## SrCuSbTe3 [P21/m, monoclinic], p-type conduction
HSE06 with spin–orbit coupling results
Seebeck coefficient (1e+18 cm⁻³ doping, 300 K): 601 uV/K
Seebeck coefficient (1e+19 cm⁻³ doping, 300 K): 403 uV/K
Seebeck coefficient (1e+20 cm⁻³ doping, 300 K): 202 uV/K
Seebeck coefficient (1e+21 cm⁻³ doping, 300 K): 16 uV/K

## PbVO3Cl [Pnma, orthorhombic], CB electrons
r2SCAN with spin–orbit coupling results
Seebeck coefficient (1e+18 cm⁻³ doping, 300 K): -689 uV/K
Seebeck coefficient (1e+19 cm⁻³ doping, 300 K): -490 uV/K
Seebeck coefficient (1e+20 cm⁻³ doping, 300 K): -292 uV/K
Seebeck coefficient (1e+21 cm⁻³ doping, 300 K): -97 uV/K

## BiSbTe3 [P2/m, monoclinic], CB electrons
HSE06 with spin–orbit coupling results
Seebeck coefficient (1e+18 cm⁻³ doping, 300 K): -112 uV/K
Seebeck coefficient (1e+19 cm⁻³ doping, 300 K): -180 uV/K
Seebeck coefficient (1e+20 cm⁻³ doping, 300 K): -45 uV/K

## SrMgO2 [Pnma], electrons
r2SCAN with spin–orbit coupling results
Seebeck coefficient (1e+18 cm⁻³ doping, 300 K): -371 uV/K
Seebeck coefficient (1e+19 cm⁻³ doping, 300 K): -184 uV/K
Seebeck coefficient (1e+20 cm⁻³ doping, 300 K): -54 uV/K

## InAlS3 [Cmc21, orthorhombic], p-type conduction
HSE06 with spin–orbit coupling results
Seebeck coefficient (1e+18 cm⁻³ doping, 300 K): 590 uV/K
Seebeck coefficient (1e+19 cm⁻³ doping, 300 K): 393 uV/K
Seebeck coefficient (1e+20 cm⁻³ doping, 300 K): 208 uV/K
Seebeck coefficient (1e+21 cm⁻³ doping, 300 K): 79 uV/K

## Sr3CrN3 [P63/m, hexagonal], CB electrons
r2SCAN with spin–orbit coupling results
remark: The undoped crystal's own electrons and holes change the coefficient by 10 μV/K or more up to 10²⁰ per cm³ at 300 K, up to 10²¹ at 600 K and up to 10²¹ at 900 K, and the second set's often at heavier doping and lower temperature too. Those values, of which some even have their sign reversed, hang on the overlap, and on giving electrons and holes the same relaxation time. r2SCAN can close a real gap. HSE06 gives these bands no gap
Seebeck coefficient (1e+18 cm⁻³ doping, 300 K): -5 uV/K
Seebeck coefficient (1e+19 cm⁻³ doping, 300 K): -5 uV/K
Seebeck coefficient (1e+20 cm⁻³ doping, 300 K): -4 uV/K
Seebeck coefficient (1e+21 cm⁻³ doping, 300 K): 6 uV/K

## yttrium niobate [P2/c, monoclinic], p-type conduction
HSE06 with spin–orbit coupling results
Seebeck coefficient (1e+18 cm⁻³ doping, 300 K): 587 uV/K
Seebeck coefficient (1e+19 cm⁻³ doping, 300 K): 390 uV/K
Seebeck coefficient (1e+20 cm⁻³ doping, 300 K): 202 uV/K
Seebeck coefficient (1e+21 cm⁻³ doping, 300 K): 74 uV/K

## calcite-type InBO3 [R-3c], electrons
r2SCAN with spin–orbit coupling results
Seebeck coefficient (1e+18 cm⁻³ doping, 300 K): -393 uV/K
Seebeck coefficient (1e+19 cm⁻³ doping, 300 K): -203 uV/K
Seebeck coefficient (1e+20 cm⁻³ doping, 300 K): -63 uV/K

## Ba2MgUO6 [Fm-3m, cubic], p-type conduction
HSE06 with spin–orbit coupling results
remark: The holes are so heavy that they may hop rather than move in bands, which the calculation assumes
Seebeck coefficient (1e+18 cm⁻³ doping, 300 K): 822 uV/K
Seebeck coefficient (1e+19 cm⁻³ doping, 300 K): 624 uV/K
Seebeck coefficient (1e+20 cm⁻³ doping, 300 K): 425 uV/K
Seebeck coefficient (1e+21 cm⁻³ doping, 300 K): 222 uV/K

## Ba2CaSnSe4 [P2/m, monoclinic], CB electrons
HSE06 with spin–orbit coupling results
Seebeck coefficient (1e+18 cm⁻³ doping, 300 K): -499 uV/K
Seebeck coefficient (1e+19 cm⁻³ doping, 300 K): -305 uV/K
Seebeck coefficient (1e+20 cm⁻³ doping, 300 K): -136 uV/K
Seebeck coefficient (1e+21 cm⁻³ doping, 300 K): -39 uV/K

## IrAsS4 [C2/m, monoclinic], p-type conduction
r2SCAN with spin–orbit coupling results
remark: The undoped crystal's own electrons and holes change the coefficient by 10 μV/K or more up to 10¹⁹ per cm³ at 600 K and up to 10²⁰ at 900 K, and the second set's often at heavier doping and lower temperature too. Those values, of which some even have their sign reversed, hang on the gap, and on giving electrons and holes the same relaxation time. r2SCAN usually makes a gap too narrow. HSE06 gives these bands a gap of 0.91 eV
Seebeck coefficient (1e+18 cm⁻³ doping, 300 K): 655 uV/K
Seebeck coefficient (1e+19 cm⁻³ doping, 300 K): 460 uV/K
Seebeck coefficient (1e+20 cm⁻³ doping, 300 K): 266 uV/K
Seebeck coefficient (1e+21 cm⁻³ doping, 300 K): 101 uV/K

## Al10Si2O19 [Pm], electrons
r2SCAN with spin–orbit coupling results
Seebeck coefficient (1e+18 cm⁻³ doping, 300 K): -436 uV/K
Seebeck coefficient (1e+19 cm⁻³ doping, 300 K): -243 uV/K
Seebeck coefficient (1e+20 cm⁻³ doping, 300 K): -83 uV/K

## γ-silver iodide, p-type conduction
r2SCAN with spin–orbit coupling results
Seebeck coefficient (1e+18 cm⁻³ doping, 300 K): 511 uV/K
Seebeck coefficient (1e+19 cm⁻³ doping, 300 K): 315 uV/K
Seebeck coefficient (1e+20 cm⁻³ doping, 300 K): 137 uV/K
Seebeck coefficient (1e+21 cm⁻³ doping, 300 K): 39 uV/K

## BiAlTeO6 [P312, trigonal], p-type conduction
HSE06 with spin–orbit coupling results
Seebeck coefficient (1e+18 cm⁻³ doping, 300 K): 488 uV/K
Seebeck coefficient (1e+19 cm⁻³ doping, 300 K): 293 uV/K
Seebeck coefficient (1e+20 cm⁻³ doping, 300 K): 122 uV/K
Seebeck coefficient (1e+21 cm⁻³ doping, 300 K): 50 uV/K

## LaGaO3 [Imma], holes
r2SCAN with spin–orbit coupling results
Seebeck coefficient (1e+18 cm⁻³ doping, 300 K): 740 uV/K
Seebeck coefficient (1e+19 cm⁻³ doping, 300 K): 542 uV/K
Seebeck coefficient (1e+20 cm⁻³ doping, 300 K): 348 uV/K
Seebeck coefficient (1e+21 cm⁻³ doping, 300 K): 175 uV/K

## Ag2CdSnS4 [Pm, monoclinic], p-type conduction
r2SCAN with spin–orbit coupling results
remark: The undoped crystal's own electrons and holes change the coefficient by 10 μV/K or more up to 10²⁰ per cm³ at 300 K, up to 10²⁰ at 600 K and up to 10²⁰ at 900 K, and the second set's often at heavier doping and lower temperature too. Those values, of which some even have their sign reversed, hang on the gap, and on giving electrons and holes the same relaxation time. r2SCAN can close a real gap. HSE06 gives these bands a gap of 0.41 eV
Seebeck coefficient (1e+18 cm⁻³ doping, 300 K): -17 uV/K
Seebeck coefficient (1e+19 cm⁻³ doping, 300 K): 48 uV/K
Seebeck coefficient (1e+20 cm⁻³ doping, 300 K): 122 uV/K
Seebeck coefficient (1e+21 cm⁻³ doping, 300 K): 48 uV/K